Compound  Symmetry  Case  Method  Remark  Result
NiRh2Cu5  Pmmm  -  DFT (PBEsol)  -  atomic volume 12 A^3/atom
BaO6PbTi2  No. 38  uniaxial [010] strain of +1.6%  BLYP  -  atomic volume 14 A^3/atom
Al2O4Zn spinel  -  +3% [001]/[110] shear strain  hybrid DFT (HSE06)  -  theoretical direct gap Eg,dir 5.814 eV; hole effective mass (harmonic mean over directions) 0.930 m_e; strain energy Es 3.991 meV per atom; σ_shear 4.510 GPa
AlGaN4Sc2  No. 82  -  DFT-LDA  doubtful: it includes the strain energy of another functional's geometry  formation energy -1.5 eV/atom
AgCuGeHgTe4  No. 82  -  B3LYP  -  theoretical band gap 0.5 eV
MnPtCoGe  F-43m  -  r²SCAN-L  -  formation energy -0.2 eV/atom
Zn2SbFe3O8  R-3m  -  DFT (r2SCAN)  -  bulk modulus 166 GPa
B2CoNi  No. 38  -  PBEsol+DMFT  -  maximum long-time d-shell magnetic moment in the paramagnetic phase 0.168 μ_B; largest instantaneous d-electron local moment 1.409 μ_B; quasi-particle mass in units of the bare band mass 1.306
AlGeHSr  No. 156  biaxially strained by +2% in the (10-10) plane  MS2  -  atomic volume 20 A^3/atom
As2NbSb2Zr3  No. 187  -  SevenNet-0 (machine-learned potential)  -  frequency of the lowest Γ-point optical mode (negative values denote imaginary frequencies) 33.32 cm-1
GeKP  No. 160  -  DFT (PBEsol)  -  me* 0.31 m_e
C26H12Br4GaS14  No. 11  +1.6% biaxial strain in (001), no Poisson relaxation  HSE03  -  theoretical band gap 0.0 eV
FePt2Ta  No. 139  spin spiral, turn angle 120°  DFT (PBEsol)  -  average nearest-neighbor distance 2.706 Å
Nb4V2Mo3  P-3m1  -  DFT-LDA  -  near-Fermi-level density of states (DOS, window half-width ≈ 0.2 eV) 1.031 states/eV per atom
Ca2O5Ti2  No. 123  in the unit cell of Sr2Ti2O5  DFT (PBEsol)  -  bulk modulus 111 GPa
C8H10N2  No. 14  at 6 GPa  rVV10  doubtful: the cell isn't fully relaxed  me* 1.37 m_e
CaLa2O4  No. 227  -  DFT (PBEsol)  -  atomic volume 18 A^3/atom
Li6W  No. 225  -  DFT (PBEsol)  doubtful: a missing or small moment may come from starting with too little spin, or none  bulk modulus 25 GPa
Pb2FeMoO6  Fm-3m  -  hybrid DFT (HSE06)  doubtful  theoretical band gap 0.0 eV
Bi3Fe3O12SrTi  No. 146  -  DFT (r2SCAN)  -  largest local spin magnetic moment μ_spin 4.041 μ_B
Bi2O6SnZr  No. 146  -  hybrid DFT (HSE06)  -  theoretical direct gap Eg,dir 2.997 eV
Ag2Cu2Pt3  No. 12  -  MACE-MPA-0 (machine-learned potential)  -  formation energy 0.0 eV/atom
Ag2POF5  Imm2  -  hybrid DFT (HSE06)  doubtful: two programs disagree under PBEsol  cell length a 6.101 Å; lattice parameter c 6.347 Å
GaN8ScY6  No. 156  -  SevenNet-0+D3(BJ) (machine-learned potential)  -  frequency of the lowest Γ-point optical mode (negative values denote imaginary frequencies) 64.79 cm-1
C10H18Br2N4S2Sn  P-1  +1.2% uniaxial strain along [010]  vdW-DF2  doubtful: the cells may differ in a second way, such as a distortion that only some of them made, so their differences needn't come from the stated change  theoretical direct gap Eg,dir 3.414 eV
Co2Ni3Pd2  No. 12  -  LDA+SOC  -  near-Fermi-level density of states (DOS, window half-width ≈ 0.2 eV) 1.130 states/eV per atom; largest local spin magnetic moment μ_spin 1.749 μ_B; maximum absolute m_orb over all atomic sites 0.079 μ_B
Cu7Rh  No. 225  -  PET-MAD-S 1.6 (machine-learned potential)  -  formation energy 0.0 eV/atom
Fe13Ga3  No. 38  at 10 GPa  PBEsol+SOC  -  magnetization M 1.8 Bohr magnetons per atom
SeO4  C2/c  -  rev-vdW-DF2  not the ground state  magnetization M 0.4 Bohr magnetons per atom
BrO2U  No. 63  -  B3PW91  doubtful  theoretical band gap 2.6 eV
Mg2Hg3ZnS6  P3m1  -  TASK  -  hole effective mass (harmonic mean over directions) 0.493 m_e
Al3W4  No. 139  -  DFT (PBEsol)  -  atomic volume 15 A^3/atom